Computed values

We ran MACE-MPA-0 (machine-learned potential) on MgHgS2 (magnesium mercury sulfide) in Cm, #8 and found that its minimum optical phonon frequency ω_min at the Γ point (imaginary modes negative) is 27.70 1/cm.
When Ru2CoNi2Al3 intermetallic in R3m, #160 is calculated with SevenNet-0 (machine-learned potential), the minimum optical phonon frequency ω_min at the Γ point (imaginary modes negative) is 97.17 1/cm.
We ran MACE-MPA-0 (machine-learned potential) on SrNi2In2 in C2/m and found that its minimum optical phonon frequency ω_min at the Γ point (imaginary modes negative) is 79.27 1/cm.
We ran PET-OMat-S (machine-learned potential) on BPSe4 in I-4, #82 and found that its minimum optical phonon frequency ω_min at the Γ point (imaginary modes negative) is 97.29 1/cm.
We ran PBEsol on W4Pt5Cu intermetallic in P4/mmm, #123 and found that its minimum optical phonon frequency ω_min at the Γ point (imaginary modes negative) is 43.13 1/cm.
We ran PBEsol on NaLuPo2 in R-3m, #166 and found that its minimum optical phonon frequency ω_min at the Γ point (imaginary modes negative) is 68.99 1/cm, its average electronic part of the relative permittivity is 9.566 and its long-wavelength index of refraction (isotropic average) is 3.093.
We ran PET-OMat-S (machine-learned potential) on Ta2VSi2 (tantalum vanadium silicide) in P4/mbm, #127 and found that its minimum optical phonon frequency ω_min at the Γ point (imaginary modes negative) is 82.60 1/cm.
When Sc4PtCu2Ga intermetallic in R-3m, #166 is calculated with PET-OMAD-S (machine-learned potential), the minimum optical phonon frequency ω_min at the Γ point (imaginary modes negative) is 62.99 1/cm.
When Co2Ni2InSb (cobalt nickel indium antimonide) in P-6m2, #187 is calculated with SevenNet-0 (machine-learned potential) (remark: not the ground state), the minimum optical phonon frequency ω_min at the Γ point (imaginary modes negative) is -63.64 1/cm.
When Y2ScIn3Se6 in C2/m is calculated with PBEsol, the minimum optical phonon frequency ω_min at the Γ point (imaginary modes negative) is 38.40 1/cm.
When WFe2Al intermetallic in P4/mmm, #123 is calculated with PBEsol, the minimum optical phonon frequency ω_min at the Γ point (imaginary modes negative) is 174.4 1/cm.
When NbRh2Al intermetallic in P4/mmm, #123 is calculated with PBEsol, the minimum optical phonon frequency ω_min at the Γ point (imaginary modes negative) is 134.7 1/cm.
We ran PET-OMat-S (machine-learned potential) on Ba2HfS2Se2 in I4/mmm, #139 and found that its minimum optical phonon frequency ω_min at the Γ point (imaginary modes negative) is 54.34 1/cm.
When Mg8In3 intermetallic in C2/m, #12 is calculated with PET-OMat-S (machine-learned potential), the minimum optical phonon frequency ω_min at the Γ point (imaginary modes negative) is 42.64 1/cm.
We ran EAM (force field) on NiAu2 intermetallic in C2/m, #12 and found that its minimum optical phonon frequency ω_min at the Γ point (imaginary modes negative) is 49.88 1/cm.
We ran PET-MAD-S 1.6 (machine-learned potential) on PdGa3 intermetallic in Cmcm, #63 and found that its minimum optical phonon frequency ω_min at the Γ point (imaginary modes negative) is 63.97 1/cm.